{"formula": "CoNiGeSi", "sg": "P21/m, No. 11", "xc": "DFT-PBE", "density of electronic states g(E) within roughly 0.2 eV on either side of the Fermi level [states/eV per atom]": 0.405}
{"formula": "dhcp Pd", "case": "(10-10) slab, 4.7 Å slab", "xc": "DFT-PBE", "density of electronic states g(E) within roughly 0.2 eV on either side of the Fermi level [states/eV per atom]": 1.756}
{"formula": "hcp Re", "sg": "P63/mmc", "case": "(0001) surface, 11.1 Å film", "xc": "DFT (r2SCAN)", "density of electronic states g(E) within roughly 0.2 eV on either side of the Fermi level [states/eV per atom]": 0.762}
{"formula": "HfTaNb2N4", "sg": "P3m1", "case": "(11-20) surface, 4.5 Å film", "xc": "DFT-PBE", "density of electronic states g(E) within roughly 0.2 eV on either side of the Fermi level [states/eV per atom]": 0.714}
{"formula": "Pb", "sg": "Fm-3m, No. 225", "case": "(001) slab, 9.8 Å slab", "xc": "PW91", "density of electronic states g(E) within roughly 0.2 eV on either side of the Fermi level [states/eV per atom]": 0.442}
{"formula": "WGe2", "sg": "I4/mmm, No. 139", "case": "(001) slab, 12.3 Å slab", "xc": "DFT (r2SCAN)", "density of electronic states g(E) within roughly 0.2 eV on either side of the Fermi level [states/eV per atom]": 0.594}
{"formula": "TaW2", "sg": "Fmmm, No. 69", "xc": "DFT (r2SCAN)", "density of electronic states g(E) within roughly 0.2 eV on either side of the Fermi level [states/eV per atom]": 0.440, "Fermi-surface average of vF [10⁵ m/s]": 7.483}
{"formula": "4H-Ag", "xc": "PBE+D2", "density of electronic states g(E) within roughly 0.2 eV on either side of the Fermi level [states/eV per atom]": 0.272, "Fermi-surface average of vF [10⁵ m/s]": 13.59}
{"formula": "Zr3CN2", "sg": "Immm", "case": "(001) surface, 9.8 Å film", "xc": "DFT-PBEsol", "density of electronic states g(E) within roughly 0.2 eV on either side of the Fermi level [states/eV per atom]": 0.424}
{"formula": "Mo", "case": "(001) slab, thickness ≈ 8 Å, W substituted for the outermost Mo", "xc": "DFT-PBE", "density of electronic states g(E) within roughly 0.2 eV on either side of the Fermi level [states/eV per atom]": 1.326}
{"formula": "RhGe", "sg": "Pnma, No. 62", "case": "(001) slab, 9.7 Å slab", "xc": "DFT (r2SCAN)", "density of electronic states g(E) within roughly 0.2 eV on either side of the Fermi level [states/eV per atom]": 0.489}
{"formula": "MgAg2", "sg": "Cmcm", "case": "(001) surface, 11.9 Å film", "xc": "DFT-PBE", "density of electronic states g(E) within roughly 0.2 eV on either side of the Fermi level [states/eV per atom]": 0.332}